{"formula": "In₉Ga₃Se₆TeS₅", "sg": "P31m", "case": "-2% equibiaxial strain in (0001)", "xc": "PET-OMAD-S+D3(BJ) (machine-learned potential)", "strain energy [meV atom⁻¹]": 6.112, "average in-plane stress (tensile positive) [GPa]": -1.996}